Formula, Space group, Theory, Conduction-band effective mass [mₑ]
KFeS2O9, P21/m, r2SCAN+U, 20.00
C2H6AlBr3Te, Pbcm, r2SCAN+rVV10, 0.84
C8H8N2O2, P-1, r2SCAN+rVV10, 6.60
KDySiSe4, P21, r2SCAN+rVV10, 1.10
C23H29O4P, P1, r2SCAN+rVV10, 14.00
Rb4SiS4, P42/nmc, r2SCAN+rVV10, 0.38
CdZn3Se4, Amm2, r2SCAN+rVV10, 0.13
Na3SbS3, P213, r²SCAN, 1.20
C38H18O12S2, P-1, r2SCAN+rVV10, 3.90
CsIr(PO4)2, C2/m, r²SCAN, 4.00
VPbTl2Cl6, P-1, r2SCAN+U+rVV10, 1.10
SrCsF3, Pm-3m, r²SCAN, 0.48
PuNiBa2O6, Fm-3m, r2SCAN+U, 12.00
V2MnTl3F9, P-3m1, r2SCAN+U, 0.47
C10H16Br4Se, C2/c, r2SCAN+rVV10, 32.00
Rb2YPuO4, P2/m, r²SCAN, 0.87
Na2BiCuF8, P-1, r²SCAN, 9.00
NaGeH, P21/m, r²SCAN, 0.12
C6H5Br3Se, C2/c, r2SCAN+rVV10, 0.64
ordered CuW0.75Mo0.25O4, P1, r²SCAN, 9.80
VHfF6, Fm-3m, r2SCAN+U, 1.30
zircon-type ScAsO4, I41/amd, r²SCAN, 0.60
ZrGa2Br4Cl2, C2/m, r2SCAN+rVV10, 1.50
BaAgTlCl6, P312, r2SCAN+rVV10, 1.00